Simulation summary

Q: What does r2SCAN give for Na substituting for Co in L12 TaCo3 in Pm-3m (1 in 24) (remark: doubtful: it includes the strain energy of another functional's geometry)?
A: The substitution energy is 3.1 eV.

Q: What does r2SCAN give for Ag substituting for Pd in MgPt5Pd2 in C2/m (1 in 8)?
A: The substitution energy is 0.2 eV.

Task: estimate the LDA result for a Cd dopant on an In site in InGa3P4 in #38 (1 out of 4) (remark: doubtful: it includes the strain energy of another functional's geometry).
Answer: substitution energy 1.0 eV

Q: What does HSE06 give for Zr substituting for Ni (14-fold site) in Ni2Ge in P63/mmc (1 in 24)?
A: The substitution energy is -0.5 eV.

Task: estimate the r²SCAN+rVV10 result for a Ni dopant on a Pd site (next to 4 Hf and 8 Pd) in ScHfPd6 in #123 (1 out of 24).
Answer: substitution energy 0.7 eV

Q: What does PBEsol give for a Nb dopant on a Ta site in LaLu2TaO7 in #63 (1 out of 4)?
A: The substitution energy is 0.7 eV.

Task: estimate the r2SCAN result for a Cu dopant on a Ga site in La2Au4GaGe3 in #115 (1 out of 4).
Answer: substitution energy 0.7 eV

Q: What does HSE06 give for Fe substituting for Ni in Rb2Co2NiS4 in Fmmm (1 in 4)?
A: The substitution energy is 0.5 eV.

Q: What does HSE06 give for an As dopant on a Zn site in ZnTe (zinc telluride) in #181 (1 out of 12)?
A: The substitution energy is 2.4 eV.

Q: What does r²SCAN+SOC give for a Cd dopant on an Al site in Cu9GaAl2 in #123 (1 out of 8) (remark: doubtful: it includes the strain energy of another functional's geometry)?
A: The substitution energy is 1.1 eV.

Task: estimate the PET-OMat-S (machine-learned potential) result for Pb substituting for Bi in Au2SnBi in P-6m2 (1 in 8).
Answer: substitution energy -0.1 eV

Task: estimate the TM result for a Ru dopant on a Fe site (14-fold site) in NbV4Fe5 in #123 (1 out of 20) (remark: doubtful: it includes the strain energy of another functional's geometry).
Answer: substitution energy -0.6 eV

Task: estimate the HSE06 result for Sc substituting for Zn in wurtzite ZnSe in P63mc (1 in 24) (remark: doubtful: it includes the strain energy of another functional's geometry).
Answer: substitution energy -0.4 eV

Task: estimate the optB86b-vdW result for a Re dopant on an Al site in L21 TiCo2Al (1 out of 8) (remark: doubtful: it includes the strain energy of another functional's geometry).
Answer: substitution energy 2.5 eV

Q: What does PBEsol give for Sc substituting for Ca in Ca2Pd6As3 in P31m (1 in 6)?
A: The substitution energy is 0.3 eV.

Task: estimate the HSE06 result for a S dopant on a C site (site 2 of 3) in Zr4Ta2C5 in #12 (1 out of 15).
Answer: substitution energy 0.0 eV

Q: What does mBEEF give for a La dopant on a Sr site (next to 12 Al and 4 Sr) in Sr3CaAl8 in #156 (1 out of 9)?
A: The substitution energy is -0.8 eV.

Q: What does MS-PBEl give for an In dopant on a Sn site (7-fold site) in Pt3Sn2 in #63 (1 out of 12) (remark: doubtful: it includes the strain energy of another functional's geometry)?
A: The substitution energy is 0.4 eV.

Task: estimate the MACE-MPA-0 (machine-learned potential) result for a C dopant on a N site in Y5N in #166 (1 out of 4).
Answer: substitution energy 2.2 eV

Q: What does PBEsol give for Pt substituting for Ga in Nb2GaC MAX phase in P63/mmc (1 in 8) (remark: doubtful)?
A: The substitution energy is 0.2 eV.

Task: estimate the rev-vdW-DF2 result for an As dopant on a Te site in Cd2HgSe2Te in #44 (1 out of 5) (remark: doubtful: it includes the strain energy of another functional's geometry).
Answer: substitution energy 1.2 eV

Q: What does r2SCAN give for Cu substituting for Hg in MgHgZnTe3 in Cm (1 in 6)?
A: The substitution energy is 0.8 eV.

Q: What does AM05 give for an Ag dopant on a Cu site in CuCr2O4 (copper chromite) in #141 (1 out of 4) (remark: doubtful: it includes the strain energy of another functional's geometry)?
A: The substitution energy is 1.0 eV.

Q: What does r²SCAN+D3(BJ) give for a Br dopant on a Se site (site 2 of 5) in Ga7AlTe3Se5 in #156 (1 out of 15)?
A: The substitution energy is 1.6 eV.

Task: estimate the rMS-RPBEl result for an In dopant on a Hg site (site 5 of 5) in Hg5Zn2Se2Te5 in #8 (1 out of 15) (remark: doubtful: it includes the strain energy of another functional's geometry).
Answer: substitution energy 0.1 eV

Task: estimate the PET-OMat-S (machine-learned potential) result for a Ni dopant on a Co site in Ti3CoZn2 in #123 (1 out of 4).
Answer: substitution energy 0.0 eV

Q: What does rev-vdW-DF2 give for an Al dopant on a Si site (4-fold site) in Ba2MgAu4Si3 in #115 (1 out of 12) (remark: doubtful: it includes the strain energy of another functional's geometry)?
A: The substitution energy is -0.5 eV.

Task: estimate the MACE-MPA-0 (machine-learned potential) result for Sc substituting for Ti in 1T-TiTe2 in P-3m1 (1 in 9) (remark: doubtful: it includes the strain energy of another functional's geometry).
Answer: substitution energy -0.7 eV

Task: estimate the r²SCAN+SOC result for a Pb dopant on an In site (site 2 of 2) in Pd12AuIn3 in #123 (1 out of 6) (remark: doubtful: it includes the strain energy of another functional's geometry).
Answer: substitution energy 0.9 eV

Task: estimate the HSE06 result for a Ga dopant on a C site in B6C in #166 (1 out of 8) (remark: doubtful: it includes the strain energy of another functional's geometry).
Answer: substitution energy 0.8 eV

Task: estimate the PBEsol+D3(BJ) result for Sb substituting for Mg in BaMgSiS4 in P21/m (1 in 4) (remark: doubtful: it includes the strain energy of another functional's geometry).
Answer: substitution energy 3.9 eV

Q: What does PBEsol give for an Os dopant on a Ru site in PdRuF6 in #148 (1 out of 4) (remark: doubtful: the cells may be in different spin or electronic states, so their differences needn't come from the stated change)?
A: The substitution energy is 0.5 eV.